Computed values

PET-OMAD-S (machine-learned potential) gives monoclinic Sc$_{2}$AlGaN$_{4}$ (space group C2/m) ((001) biaxial strain, ε = -1.2%) an atomic volume of 9.9 A^3/atom.
DFT-PBEsol predicts that Ba2ZrSnO6 (space group Fm-3m) (at 6 GPa) has an atomic volume of 13.8 A^3/atom.
DFT-PBEsol predicts that Ce3Ni2O6 (space group I4/mmm) has an atomic volume of 12.3 A^3/atom.
vdW-DF2 predicts that tetragonal Ti$_{2}$Ge (space group P4/nmm) has an atomic volume of 17.4 A^3/atom.
hybrid DFT (HSE06) gives cubic ScTiAl$_{4}$ (space group F$\bar{4}$3m) an atomic volume of 16.9 A^3/atom.
PET-OMat-S (machine-learned potential) predicts that trigonal MgCdSnS$_{3}$ (space group P3m1) has an atomic volume of 21.3 A^3/atom.
r2SCAN+SOC gives tetragonal Zr$_{3}$ScCd$_{4}$ (space group I4mm) an atomic volume of 22.0 A^3/atom.
MACE-MPA-0 (machine-learned potential) gives trigonal SrAg$_{2}$Se$_{2}$ (space group P$\bar{3}$m1) an atomic volume of 25.4 A^3/atom.